monoclinic HfO₂, complex of a N substitutional on O and the F interstitial (N_O–Fᵢ), charge -1, spin 1/2, on the O site with 3 Hf at a mean 2.08 Å, about C1 symmetry, nucleus: F with 1 N at 2.15 Å, 3 Hf at 2.20 to 2.57 Å and 3 O at 2.34 to 2.46 Å, part of the defect, 2.15 Å from the atom with the most spin | HSE06 (remark: this charge is never the stable one; in a test radical the isotropic part was over 25% off the all-electron value) | isotropic part of the fluorine-19 hyperfine coupling 568 MHz | ¹⁹F dipolar hyperfine coupling T (A∥ = A_iso + 2T) 149 MHz
ZnGaInO₄ (P2/m, no. 10), complex of a F substitutional on O and the F interstitial (F_O–Fᵢ), Ga and Zn ordered in rows, charge +1, spin 1/2, on the O site with 2 Ga and 2 Zn at a mean 1.99 Å, about C1 symmetry, nucleus: F with 1 Ga at 1.91 Å and 2 Zn at 1.95 to 2.07 Å, part of the defect, 2.33 Å from the atom with the most spin | DD-PBE0 on HSE06 geometries | isotropic part of the fluorine-19 hyperfine coupling 25.2 MHz | ¹⁹F dipolar hyperfine coupling T (A∥ = A_iso + 2T) 37.9 MHz | net unpaired spin inside the atomic Voronoi polyhedron 0.016 electrons
GaN, complex of the F interstitial and the H interstitial (Fᵢ–Hᵢ), charge +1, spin 1/2, about C1 symmetry, nucleus: F with 2 Ga at 1.88 to 1.91 Å and 1 N at 2.07 Å, part of the defect, 2.07 Å from the atom with the most spin | PBEsol on HSE06 geometries (remark: a lower, rearranged state exists; in a test radical the isotropic part was over 25% off the all-electron value) | isotropic part of the fluorine-19 hyperfine coupling 442 MHz | ¹⁹F dipolar hyperfine coupling T (A∥ = A_iso + 2T) 196 MHz
rutile SnO₂, complex of a F substitutional on O and a missing Sn atom (F_O–v_Sn), charge -2, spin 1/2, about C1 symmetry, nucleus: F with 2 Sn at 2.05 to 2.07 Å, part of the defect, 4.54 Å from the atom with the most spin | DD-PBE0 on HSE06 geometries | isotropic part of the fluorine-19 hyperfine coupling -0.10 MHz | ¹⁹F dipolar hyperfine coupling T (A∥ = A_iso + 2T) 0.79 MHz | net unpaired spin inside the atomic Voronoi polyhedron 0.000 electrons